formula & symmetry & case & theory & DOS near EF (about ±0.2 eV) [states/eV per atom] \\
\hline
Co2 Sc2 Si1(100) slab & Immm & 3.8 Å film & DFT (PBEsol) & 0.880 \\